DFT results

Calculations on the initial uptake of Mo(CO)6 with no inhibitor on Si(100)-(2×1), with one Cl on each dimer atom versus amorphous SiO2 with 4.1 OH per nm² (precursor at 10 Pa) with transition-state theory on rev-vdW-DF2//r2SCAN+rVV10 (no better than guessing on published processes) (remark: this method missed its lab check on sticking probabilities; first steps on ideal surfaces, not a film's selectivity; one patch of a glass that a learned potential made; the slab has a lower form; this approach missed its lab check on selectivity) yield an uptake-rate ratio of chlorine-passivated silicon to SiO2 at 150 °C (log10 scale) of -7.6, an uptake-rate ratio of chlorine-passivated silicon to SiO2 at 250 °C (log10 scale) of -5.8 and an uptake-rate ratio of chlorine-passivated silicon to SiO2 at 350 °C (log10 scale) of -4.7.